DFT results

crystal; symmetry; functional; magnetic moment per atom [μB per atom]
Eu6In2HCl; Fm-3m; r²SCAN; 0.0
Be2As2O7; R-3; r2SCAN+rVV10; 0.0
Cu2CdGeS4; I-42m; GGA-PBE; 0.0
CdZn2F6; R-3; r2SCAN+rVV10; 0.0
BaSc2ZrSe6; P312; r2SCAN+rVV10; 0.0
Sb2O3; P-3m1; GGA-PBE; 0.0
CdHfO3; R3c; r²SCAN; 0.0
delta-Ni2Al3; P-3m1; r²SCAN; 0.0
NaLuO2; R-3m; HSE; 0.0
BaSe11O23; Pc; r2SCAN+rVV10; 0.0
TlBrF2; C2/m; optB86b-vdW; 0.0
BaMg(CO3)2; P2_1/m; r²SCAN; 0.0